Simulation summary

Si(111):Cl, reaction P(SiH3)3(g) + Cl* → P(SiH3)2* + SiH3Cl(g) (exchange with a surface group; the two bonds swap partners) at a surface Si atom, 1.15 nm² cell | transition-state theory on HSE06-D3(BJ)//r2SCAN+rVV10 with a CCSD(T) cluster correction (remark: not checked against measurements) | decadic logarithm of the rate of passage over the barrier (s⁻¹ per empty site) starting from gas at 1 Torr and 400 °C -23.0 | decadic logarithm of the rate of passage over the barrier (s⁻¹ per empty site) starting from gas at 1 Torr and 600 °C -18.1 | decadic logarithm of the rate of passage over the barrier (s⁻¹ per empty site) starting from gas at 1 Torr and 800 °C -15.1 | decadic logarithm of the rate of passage over the barrier (s⁻¹ per empty site) starting from gas at 1 Torr and 1000 °C -13.0 | base-10 logarithm of the forward reaction rate constant (s⁻¹) from the adsorbed complex at 400 °C -15.0 | base-10 logarithm of the forward reaction rate constant (s⁻¹) from the adsorbed complex at 600 °C -9.7